DFT results

Crystal, Symmetry, Case, Functional, E_vac − E_CBM [eV], measured
Ag3FeF8(010) slab, P1, "outermost layer F, subsurface F and 2 Ag, from the bulk band edges", DFT (r2SCAN), 6.8, -
La4Bi2S9(201) slab, Pnma, "outermost layer LaS, subsurface S and La, from the bulk band edges", r2SCAN+rVV10, 4.5, -
La3AsO3(10-2) slab, C2/m, "outermost layer LaO3, subsurface La, from the bulk band edges", DFT (r2SCAN), 1.5, -
NiAs-type beryllium selenide(10-10) slab, -, "outermost layer Se, subsurface 2 Be, from the bulk band edges", hybrid DFT (HSE06), 4.9, -
Ba2UO2(PO4)2(111) slab, P-1, "outermost layer 2 O, subsurface 4 O, from the bulk band edges", hybrid DFT (HSE06), 3.8, -
Be2Sn2AsP3, C2, "(11-1) surface, ending in P over Sn, from the bulk band edges", DFT (r2SCAN), 4.2, -
hexagonal diamond Si, P63/mmc, "(0001) surface, ending in Si over Si, from the bulk band edges", DFT (r2SCAN), 4.1, "Si (diamond, Fd-3m): electron affinity 4.05 eV (300 K)"
CsEuBr3, Pnma, "(010) surface, ending in half a plane of CsBr over Br, from the bulk band edges", r2SCAN+rVV10, 1.4, -
ordered CuIn0.5Al0.5Se0.5S1.5(10-1) slab, P1, "outermost layer Cu, subsurface Se, from the bulk band edges", hybrid DFT (HSE06), 3.8, -
VTe4(101) slab, P4/mcc, "outermost layer Te, subsurface Te and V, from the bulk band edges", hybrid DFT (HSE06), 4.8, -
Ti3Ni4Sb4(001) slab, I-42m, "outermost layer TiSb2, subsurface 2 Ni, from the bulk band edges", hybrid DFT (HSE06), 4.2, -
ordered CuGa0.5Al0.5S2(101) slab, I-4, "outermost layer S, subsurface Al, S and Ga, from the bulk band edges", DFT (r2SCAN), 3.9, -
monoclinic double perovskite Sr2NiTeO6(001) slab, -, "outermost layer half a plane of Ni, subsurface O, from the bulk band edges", r2SCAN+U, 2.3, -
Cu2CdSnSeS3(010) slab, Cm, "outermost layer CdSnSeS, subsurface CuS, from the bulk band edges", DFT (r2SCAN), 5.0, -
Ba2Al6O11, Pnnm, "(010) surface, ending in Ba over 2 O, from the bulk band edges", DFT (r2SCAN), -1.0, -
Ba2SnF8(010) slab, C2/m, "outermost layer 2 F, subsurface Ba2SnF4, from the bulk band edges", DFT (r2SCAN), 2.6, -
CuMg2AlSe4(110) slab, I-42m, "outermost layer Mg2Se2, subsurface CuAlSe2, from the bulk band edges", hybrid DFT (HSE06), 3.4, -
Eu2PdH4(001) slab, Pnma, "outermost layer Eu, subsurface 2 H, from the bulk band edges", DFT (r2SCAN), 1.4, -
YWN3(010) slab, Ama2, "outermost layer N, subsurface W, from the bulk band edges", hybrid DFT (HSE06), 3.8, -
Ga2SiSe, I-42d, "(101) surface, ending in half a plane of Ga over Se, from the bulk band edges", hybrid DFT (HSE06), 3.4, -
ordered Sr0.5Ca1.5Sn(001) slab, Pmc2_1, "outermost layer Ca, subsurface Ca and Sn, from the bulk band edges", hybrid DFT (HSE06), 2.1, -
ordered InSe0.75S0.25(010) slab, Pmn2_1, "outermost layer 2 In, subsurface 2 Se, from the bulk band edges", r2SCAN+rVV10, 4.2, -
melilite-type Sr2CoGe2O7(101) slab, -, "outermost layer O (out of GeO), subsurface Sr, O, O, Ge (out of GeO) and O, from the bulk band edges", r2SCAN+U, 2.3, -
Sr5Al2As6(041) slab, Pbam, "outermost layer Al, subsurface As, from the bulk band edges", hybrid DFT (HSE06), 2.9, -